Computed values

At the DFT-r2SCAN level, YHf3N5 (R3) shows a V/N of 11.9 A^3/atom.
According to DFT-r2SCAN, InGe3N5 (Pna21) has a theoretical density of 5.58 g/cm³, an energy above the convex hull of competing phases of 32 meV/atom and a cohesion energy of 4.34 eV/atom.
At the DFT-r2SCAN level, Ba8Zr8O23 (P4/mmm) (no spin) shows a V/N of 15.2 A^3/atom.
At the r²SCAN+D4 level, Si(CN)F3 (R3m) shows an incompressibility of 23 GPa.
At the r²SCAN+U level, Mn2HfO6 (P-31m) shows a magnetic moment per atom of 0.00 μB per atom.
At the DFT-r2SCAN level, ReRuIr2 (P-6m2) shows a magnetic moment per atom of 0.00 μB per atom.
According to DFT-r2SCAN, Ni12Al11Si (P-3m1) has a formation energy of -0.66 eV/atom.
At the DFT-r2SCAN level, GeTaO4 (Fmm2) shows a formation energy of -2.46 eV/atom.
According to r²SCAN+rVV10, LaVP2 (Cmm2) has a V/N of 20.6 A^3/atom.
According to DFT-r2SCAN, SrGePN3 (Pnma) has a V/N of 15.1 A^3/atom.
According to PBEsol+DMFT at 600 K with a fixed double counting, paramagnetic, V2Fe4SnGe (P4/mmm) (double counting: fixed, bands: pbesol, kelvin: 600) has a DMFT-calculated electronic gap of the paramagnet of 0.0 eV, a DMFT quasiparticle mass enhancement m*/m_b of 2.18, a γ_DMFT per f.u. of 70.8 mJ/(mol K²), a largest screened local moment along one axis from paramagnetic DMFT of 0.77 μB and a maximum DMFT instantaneous local moment √⟨m_z²⟩ of 1.85 μB.
At the r²SCAN+U+rVV10 level, Sn2VO5 (P-1) shows a theoretical density of 5.77 g/cm³ and an energy above the convex hull of competing phases of 84 meV/atom.
According to PBEsol+DMFT at 600 K with no U on the anions, paramagnetic, copper metasilicate (CuSiO3) (Pmma) (double counting: following, bands: pbesol, kelvin: 600) has a largest screened local moment along one axis from paramagnetic DMFT of 0.80 μB and a maximum DMFT instantaneous local moment √⟨m_z²⟩ of 0.91 μB.
According to DFT-r2SCAN, Pd9Te8 (Fm-3m) has a V/N of 24.4 A^3/atom.
At the DFT-r2SCAN level, the (031) surface plane of FeCoNi4 (Pmmm) shows a work function φ of 4.95 eV.
According to PBEsol+DMFT at 600 K, iron(II) oxide (FeO) (Immm) has a proportion of the DMFT states at the poorer bandgap edge belonging to one kind of magnetic ion of 0.00 %.
According to DFT-r2SCAN, Ta3Te (P21/m) has a magnetic moment per atom of 0.00 μB per atom.
At the r²SCAN+rVV10 level, YRhGaSb3 (I4/mmm) shows a theoretical density of 7.55 g/cm³, an energy above the convex hull of competing phases of 82 meV/atom, a cohesion energy of 4.29 eV/atom and an electronic density of states at the Fermi level N(E_F) of 0.32 per eV per atom.
According to DFT-r2SCAN, Al54Nb13W14O81 (P321) has a V/N of 9.9 A^3/atom.
According to DFT-r2SCAN, pyrochlore Y2Nb2O7 has a V/N of 12.5 A^3/atom.
According to DFT-r2SCAN, CrAu7Bi (Cm) has a formation energy of 0.01 eV/atom.
At the DFT-r2SCAN level, W7Si3 (P63/mmc) shows a magnetic moment per atom of 0.00 μB per atom.
According to DFT-r2SCAN, Ti2TaVN6 (Pmn21) has a magnetic moment per atom of 0.00 μB per atom.
According to DFT-r2SCAN, Co3NiPt5 (I4mm) has a magnetic moment per atom of 1.00 μB per atom.